Simulation summary

Within r2SCAN+U, a (110)-oriented surface of α-FeSO4 (terminated by a half layer of Fe over O, from the bulk band edges) is found to have an ionization energy of 5.93 eV.